Within optB86b-vdW, rock-salt TiN (space group Fm-3m) is found to have an elastic constant C33 of 626 GPa, an elastic constant C44 of 167 GPa and an elastic constant C66 of 167 GPa. Experimentally, it has a C44 of 163 GPa (cubic). Within vdW-DF3-opt2, Ti₂CS MAX phase is found to have an energy of formation of -1.39 eV/atom. Within B3LYP, zircon-type scandium orthophosphate (remark: the highest of several in any direction) is found to have a LO phonon at Γ of 1196 cm⁻¹. Within LAK, rhombohedral LuCo₃ intermetallic (space group R3̄m) is found to have a spin moment of Lu of 0.29 μB and a spin moment of Co of 2.13 μB.